Simulation summary

gaseous Mo(vtms)(CO)4⁻, doublet, anion of: tetracarbonyl(vinyltrimethylsilane)molybdenum by ωB97X-D3(BJ) -> lowest Hirshfeld spin population on one carbonyl ligand -0.03, highest Hirshfeld spin population on one carbonyl ligand 0.23